First-principles data

Ga4As3Bi (Amm2) by LMBJ -> computed bandgap 0.00 eV
InGa3As4 (Pmm2), +1% biaxial strain in the (010) plane, other dimensions held by HISS -> computed bandgap 1.28 eV [lab value: In0.25Ga0.75As (alloy, F-43m): band gap = 1.18 eV (film, strained on GaAs, optical measurement)]
Ti3CN2 (P-3m1) by HISS+SOC -> computed bandgap 0.00 eV
PbSnSSe (R3m), biaxially strained by -3% in the (0001) plane, cell otherwise fixed by B3PW91 -> computed bandgap 0.24 eV
Rb2NaInCl4 (P2/m), constrained to the Rb2NaInBr4 lattice by HSE06 hybrid DFT -> computed bandgap 4.13 eV
In2PdNi (P4/mmm) by SCAN -> computed bandgap 0.00 eV
AlOCl (Pmmn) by rev-vdW-DF2 -> computed bandgap 5.66 eV
Zn6S4SeTe (P3m1) by r²SCAN+D4 -> computed bandgap 0.72 eV
Ti3NiN (Cmcm) by HSE06 hybrid DFT -> computed bandgap 0.00 eV
TaMoRuPt (Pmmm) by BEEF-vdW -> computed bandgap 0.00 eV
Hg3Zn3S5Se (P3m1), on the lattice of Cd3Zn3S5Se by GLLB-SC -> computed bandgap 1.16 eV
LuAgSSe (R-3m), (11-20) biaxial strain, ε = -1.5% by r2SCAN meta-GGA -> computed bandgap 1.83 eV
Sc2AlP (Cmcm) by rVV10 -> computed bandgap 0.00 eV
ordered Cd0.75Hg0.25S0.75Te0.25 (Pc) by HISS -> computed bandgap 1.94 eV
TaIrSi (F-43m), (001) biaxial strain, ε = -2.25% by BLYP -> computed bandgap 0.61 eV
ordered YInSe0.5S2.5 (P1) by HSE06 hybrid DFT -> computed bandgap 2.27 eV
HfTi2S2Se4 (P3m1), on the lattice of HfSn2S2Se4 by HISS -> computed bandgap 1.15 eV
W4Nb3Mo (Cm), +1.5% biaxial strain in the (001) plane by HISS+SOC -> computed bandgap 0.00 eV
Ir2CuAl4 (R-3m), +2.25% shear deformation between [1-100] and [11-20] by DFT-LDA -> computed bandgap 0.00 eV
Ba4AlGaTe8 (Pm) by HISS -> computed bandgap 0.00 eV
BiSbSTeSe (Cm) by HSE06+D3(BJ) -> computed bandgap 0.59 eV
InAl2P2Sb (P3m1) by r2SCAN meta-GGA -> computed bandgap 0.00 eV
Ag2CS3 (P2_1/m) by DFT-LDA -> computed bandgap 0.00 eV
Rb2SF4Br2 (I4/mmm) by SCAN0 -> computed bandgap 2.74 eV
Sc2SnSb (R-3m), constrained to the Sc2SnAs lattice by DFT-LDA -> computed bandgap 0.00 eV
Na3AsS4 (Pmn2_1) by HSE06 hybrid DFT -> computed bandgap 3.47 eV
ordered AlTlS0.5Se1.5 (P3m1), (0001) biaxial strain, ε = -3% by GW (G0W0@HSE06) -> computed bandgap 0.45 eV
PtSnSeS2 (C2/m), (010) biaxial strain, ε = -1.5% by HISS -> computed bandgap 2.35 eV
Mg2ScAg (P4/mmm) by HSE06 hybrid DFT -> computed bandgap 0.00 eV
MgZr2C (R3m), constrained to the MgTi2C lattice by HSE06 hybrid DFT -> computed bandgap 0.00 eV
NiSnGe (F-43m) by optPBE-vdW -> computed bandgap 0.00 eV
Al4GaN3O3 (Pmm2) by DFT-LDA -> computed bandgap 3.18 eV